Computed values

crystal; symmetry; method; result
C14H9F3N4O; P-1; r²SCAN+rVV10; "electron density of states mass 8.2 m_e; effective density of conduction states at 300 K 5.8e+20 per cm³; distance to the next conduction band 0.00 eV; hole mass 2.1 m_e; hole density of states mass 4.5 m_e; effective density of valence states at 300 K 2.4e+20 per cm³"
CaPtAs; P-6m2; DFT-r2SCAN; states at Fermi level with spin-orbit coupling 0.54 per eV per atom
MgNi2(PO4)2; C2/c; r²SCAN+U; distance to the next valence band of its spin 0.00 eV
K3Tm2YSe6; C2/m; r²SCAN+rVV10; formation energy -2.05 eV/atom
Na2CuAlF7; Imma; r²SCAN+U; net magnetic moment 0.00 μB/atom
UH4C8O6; P-1; DFT-HSE06; computed band gap 3.26 eV
Hf2Ir3Al9; Cmcm; DFT-r2SCAN; "nearest neighbours (Ir–Al) 2.47 Å; nearest neighbours (Hf–Al) 2.95 Å"
MgPdPtGa; F-43m; DFT-r2SCAN; "states at the Fermi level per eV per atom of its element (Pd 4d) 0.29; states at the Fermi level per eV per atom of its element (Pt 5d) 0.33; states at the Fermi level per eV per atom of its element (Ga 4s) 0.085; states at the Fermi level per eV per atom of its element (Ga 4p) 0.48"